DFT results

At the r2SCAN level, Ni4VW3O16 (P2) shows a magnetic moment per atom of 0.00 μ_B/atom.
At the r2SCAN level, Ge5 N21 Ti24 (P3m1) shows a magnetic moment per atom of 0.00 μ_B/atom.
At the r²SCAN+rVV10 level, Ba1 Li1 Mg1 O12 P2 S1 Tl1 (P-3) shows a density of 4.73 g/cm³ and a cohesive energy of the solid of 5.07 eV/atom.
According to r2SCAN, the He interstitial in C1 Ga2 Zr6 (P2_1/c) has an E_bind (single He interstitial) of -1.62 eV, a V(host + one He atom) − V(host) of 3.5 Å³ and a change in total magnetic moment of the cell on adding one He atom of -2.82 μ_B.
At the r2SCAN level, the B2 Cd1 Ir5 Mg1 Ni1 (102) surface (P2/m) (spin polarization neglected) shows a surface energy σ of 2.14 J/m2.
At the r2SCAN level, Re2 Ta1 (I4/mmm) shows a rigidity modulus of 155 GPa and a Young modulus of 401 GPa.
At the r²SCAN+rVV10 level, F1 I13 Nb6 (Aea2) shows a magnetic moment per atom of 0.00 μ_B/atom.
At the r2SCAN level, the (701) surface of Cu5Sb4Te5 (Imm2) shows a surface energy σ of 0.37 J/m2.
According to r²SCAN+U, HfMo2O6 (P21/c) has a rigidity modulus of 97 GPa and a Young modulus of 256 GPa.
According to HSE06+D3, chalcopyrite AGS (I-42d) has a calculated direct band gap of 2.36 eV, a calculated Eg (with SOC) of 2.35 eV, a density of 4.81 g/cm³ and an energy above the lowest-energy combination of other phases of -72 meV per atom. In the lab, it shows a band gap of 2.75 eV (chalcopyrite), a band gap of 2.7 eV (300 K, thermal gap) and a density of 4.72 g/cm³ (chalcopyrite, X-ray).
At the r2SCAN level, the Al3 Be2 Li3 S10 Zn2 (107) surface (I-42d) (remark: may be polar) shows a surface energy σ of 0.71 J/m2.
According to r²SCAN+rVV10, the (012) surface of SrYGaGeO6 (Pc) has a surface energy σ of 1.46 J/m2.